Within HSE06 on r2SCAN geometries, an In atom (bonded to 5 O at 2.07 to 2.38 Å) in a-InGaZnO4 model prepared by cooling at 270 K/ps (defect-free, quenched sample 7) (remark: such values missed their lab check, which had only other elements; a learned potential made the glass) is found to have a quadrupole coupling C_Q of ¹¹⁵In of 402 MHz.
Within DFT (r2SCAN), an In atom (bonded to 5 O; 3.69 Å from the defect) at interstitial H (charge -1; as H on metal; nearest metals In at 1.8 Å, In at 2.0 Å, In at 2.2 Å, In at 3.0 Å and In at 3.4 Å) in amorphous In2O3 (remark: such values missed their lab check, which had only other elements; a learned potential made the glass; usually not the lowest form at this charge; includes a lasting rearrangement of the glass) is found to have a quadrupole coupling C_Q of ¹¹⁵In of -130 MHz and a field-gradient asymmetry η of 0.21.
Within LAK on r2SCAN geometries, an In atom (bonded to 6 O; 2.65 Å from the defect) at interstitial H (charge +1; as a hydroxyl; nearest metals In at 2.5 Å, In at 2.7 Å, Zn at 2.7 Å, In at 2.9 Å and In at 3.1 Å) in amorphous multicomponent oxide with In, Ga and Zn cations in a mole ratio of 10:1:1 (remark: such values missed their lab check, which had only other elements; a learned potential made the glass) is found to have a quadrupole coupling C_Q of ¹¹⁵In of -136 MHz.
Within r2SCAN with semicore states, an In atom (bonded to 5 O at 2.04 to 2.27 Å) in amorphous multicomponent oxide with In, Ga and Zn cations in a mole ratio of 2:1:1 (defect-free, quenched sample 6) (remark: such values missed their lab check, which had only other elements; a learned potential made the glass) is found to have a quadrupole coupling C_Q of ¹¹⁵In of 211 MHz.
An In atom (bonded to 6 O; 3.62 Å from the defect) at an O vacancy holding two H (charge +2; as one H on metal and a hydroxyl; the missing O was bonded to 3 In and 1 Ga; nearest metals Ga at 1.7 Å, In at 2.3 Å, In at 2.6 Å, In at 2.9 Å and In at 3.3 Å) in amorphous multicomponent oxide with In, Ga and Zn cations in a mole ratio of 3:1:1 was studied in HSE06 on r2SCAN geometries (remark: such values missed their lab check, which had only other elements; a learned potential made the glass), where its quadrupole coupling C_Q of ¹¹⁵In equals -153 MHz.
An In atom (bonded to 5 O; 3.92 Å from the defect) at an O vacancy holding one H (charge +1; as H on metal; the missing O was bonded to 3 In; nearest metals In at 2.0 Å, In at 2.0 Å, In at 2.2 Å, Ga at 3.5 Å and Zn at 3.7 Å) in amorphous multicomponent oxide with In, Ga and Zn cations in a mole ratio of 3:1:2 was studied in LAK on r2SCAN geometries (remark: such values missed their lab check, which had only other elements; a learned potential made the glass), where its quadrupole coupling C_Q of ¹¹⁵In equals 202 MHz.
Within HSE06 on r2SCAN geometries, an In atom (bonded to 5 O at 2.06 to 2.20 Å) (the higher in coupling of 2 such) in amorphous multicomponent oxide with In, Ga and Zn cations in a mole ratio of 2:2:1 (defect-free, quenched sample 5) (remark: such values missed their lab check, which had only other elements; a learned potential made the glass) is found to have a quadrupole coupling C_Q of ¹¹⁵In of 173 MHz.
Within HSE06 on r2SCAN geometries, an In atom (with a share of the trapped electrons; neighbours O at 2.08, 2.10, 2.19, 2.27 and 2.38 Å; nearest metal In at 3.05 Å; 5.49 Å from the defect) at interstitial H (charge -1; as a hydroxyl; nearest metals In at 2.6 Å, Ga at 2.6 Å, In at 2.8 Å, In at 2.8 Å and In at 3.1 Å) in amorphous In-Ga-O with In:Ga = 3:1 (remark: such values missed their lab check, which had only other elements; a learned potential made the glass; it may ionize in a larger cell; metals trap two of the electrons, and in HSE06 such forms are almost never as stable as charge +1; includes a lasting rearrangement of the glass) is found to have a quadrupole coupling C_Q of ¹¹⁵In of -244 MHz and a field-gradient asymmetry η of 0.67.
An In atom (bonded to 6 O; 2.35 Å from the defect) at an O vacancy (charge +2; the missing O was bonded to 2 In and 1 Zn; nearest metals In at 2.3 Å, In at 2.4 Å, Zn at 2.8 Å, In at 2.8 Å and In at 3.1 Å) in amorphous multicomponent oxide with In, Ga and Zn cations in a mole ratio of 2:1:2 was studied in HSE06 on r2SCAN geometries (remark: such values missed their lab check, which had only other elements; a learned potential made the glass; the sign means little, as η is near 1), where its quadrupole coupling C_Q of ¹¹⁵In equals -224 MHz.
An In atom (bonded to 6 O; 3.95 Å from the defect) at interstitial H (charge -1; as H on metal; nearest metals Zn at 1.7 Å, In at 2.1 Å, Ga at 2.2 Å, In at 3.2 Å and In at 3.7 Å) in amorphous multicomponent oxide with In, Ga and Zn cations in a mole ratio of 4:1:1 was studied in DFT (r2SCAN) (remark: such values missed their lab check, which had only other elements; a learned potential made the glass; usually not the lowest form at this charge; includes a lasting rearrangement of the glass), where its quadrupole coupling C_Q of ¹¹⁵In equals -133 MHz and its field-gradient asymmetry η equals 0.49.